| formula | space group | system | method | remark | result |
|---|---|---|---|---|---|
| Co4Fe5Ni | P2/m | - | PBEsol+DMFT | - | calculated band-gap energy 0.00 eV |
| C9H9ClN2O2 | P-1 | +1.6% biaxial strain in the (001) plane | LDA | - | electron effective mass 2.69 m₀ |
| ZnTl$_3$AsSe$_4$ | P1, #1 | - | LDA | doubtful: the gap is so narrow that the bands may be crossed or inverted | calculated minimum direct band gap 0.136 eV |
| Rh-Cu-Al compound RhCuAl$_2$ | P4/mmm, #123 | - | LDA | - | E$_f$ -0.67 eV/atom |
| Sr2Au10AlGa | P-4m2 | - | r²SCAN | - | density of states N(E) averaged over approximately E$_F$ ± 0.4 eV 0.313 states/eV per atom |
| copper mercury thallium selenide (CuHg$_2$TlSe$_4$) | Cm, #8 | - | PET-OMAD-S (machine-learned potential) | without LO-TO splitting | top zone-centre optical mode 186 1/cm |
| Ca-Pt-Au compound Ca$_2$PtAu | Amm2, #38 | -1.2% [100] uniaxial strain | vdW-DF2 | - | density of states N(E) averaged over approximately E$_F$ ± 0.2 eV 0.384 states/eV per atom; ⟨v$_F$⟩ 6.397 10⁵ m/s; elastic strain energy 0.533 meV per atom; uniaxial stress (+ tensile, − compressive) -0.475 GPa |
| lutetium manganese ruthenium germanide (LuMnRuGe$_2$) | I-4m2, #119 | - | r²SCAN | - | density of states N(E) averaged over approximately E$_F$ ± 0.2 eV 0.323 states/eV per atom; spin polarization near the Fermi level 12.23 %; highest spin magnetic moment among all atomic sites 3.195 Bohr magnetons |